{"compound": "dissociation of adsorbed NH3 into adsorbed NH2 and H on O-precovered Mo(110) (10.7 O atoms per nm²)", "system": "in-plane cell area 1.12 nm²", "method": "rev-vdW-DF2", "remark": "this method missed its lab check on clean surfaces' barriers; the layer rearranges into a lower form than its reference; the layer has a lower arrangement that the search missed; the barrier may be too high, as the path starts above the reactants' lowest state", "E_a of the reverse step, with the products adsorbed apart as the reference [eV]": 1.50}
{"compound": "dissociation of adsorbed H2O into adsorbed OH and H on O-precovered Ru(0001) (11.8 O atoms per nm²)", "system": "in-plane cell area 1.02 nm²", "method": "optB88-vdW//rev-vdW-DF2", "remark": "the same calculation in rev-vdW-DF2 missed its lab check on clean surfaces' barriers", "E_a of the reverse step, with the products adsorbed apart as the reference [eV]": 0.53, "transition-state energy referenced to the vapor-phase reactant [eV]": 0.43, "ΔE_TS relative to the clean surface (gas-phase reference for both) [eV]": 0.20}